DFT results

Crystal  Symmetry  System  Method  Remark  Result
Mg6S2Te3Se  Cm  -  DFT-r2SCAN  -  transverse speed of sound in a polycrystal 2.225 km/s; elastic Debye temperature 243.4 K
barium zirconium lead oxide (Ba2ZrPbO6)  Fm-3m  -  DFT-r2SCAN  -  lowest optical phonon at the zone centre (negative if imaginary) -78.69 cm⁻¹; mean electronic relative permittivity 4.730; long-wavelength refractive index (mean over directions) 2.175; birefringence (extraordinary less ordinary index) 0.000
La2GeMoO8  I-4  +1.6% biaxial strain in the (001) plane  DFT-PBEsol  -  energy relative to the unstrained cell 4.741 meV/atom; mean in-plane stress, positive in tension 3.497 GPa
ZnHgSe2  Cm  -  PET-MAD-S 1.6 (machine-learned potential)  -  elastic Debye temperature 196.8 K
Y3Sc2InN6  C2/m  +3.6% uniaxial strain along [010]  TPSSh  -  theoretical smallest direct gap 1.336 eV
Zr3S2Se4  R3  +2% uniaxial strain along [0001]  r2SCAN+D3(BJ)  without LO-TO splitting  top optical phonon 307 cm⁻¹
silver indium gallium selenide (Ag2InGaSe4)  I-42m  -  PET-OMat-S (machine-learned potential)  -  bulk modulus 48 GPa
BaW2S6  C2/m  -  DFT-HSE06  -  energy of formation -0.90 eV per atom
lanthanum ruthenium aluminum oxide (La2RuAlO6)  R-3  -  HSE03  -  net moment 0.10 μB per atom
calcium gold zinc silicide (CaAuZn2Si)  I4mm  -3.6% uniaxial strain along [100]  DFT-PBEsol  -  lowest optical phonon at the zone centre (negative if imaginary) 89.50 cm⁻¹
magnesium zinc oxide (Mg3ZnO4)  R-3m  -1.5% uniaxial strain along [0001]  rigid-ion Morse (force field)  -  energy relative to the unstrained cell 1.793 meV/atom; uniaxial stress, positive in tension -4.032 GPa
magnesium aluminum gallium selenide (Mg3AlGaSe6)  R3m  -1.5% uniaxial strain along [1-100]  rVV10  -  energy relative to the unstrained cell 0.780 meV/atom; uniaxial stress, positive in tension -0.654 GPa
cobalt nickel germanide (CoNiGe4)  R-3m  at 5 GPa  MACE-MPA-0 (machine-learned potential)  without LO-TO splitting  top optical phonon 236 cm⁻¹
intermetallic WFe2Ni  P4/mmm  at 2.5 GPa  DFT-PBEsol  -  density of states within about 0.2 eV of the Fermi level 0.948 states/eV per atom; mean Fermi velocity 2.434 10⁵ m/s; spin polarisation near the Fermi level -20.01 %; largest spin moment on one atom 0.917 μB
copper nickel tin antimonide (Cu4Ni2Sn3Sb3)  R32  +1% biaxial strain in the (11-20) plane  DFT-r2SCAN  -  density of states within about 0.4 eV of the Fermi level 0.390 states/eV per atom; energy relative to the unstrained cell 1.731 meV/atom; mean in-plane stress, positive in tension 1.442 GPa
intermetallic ZrCu4Sn  F-43m  -  MACE-MPA-0 (machine-learned potential)  -  energy of formation -0.09 eV per atom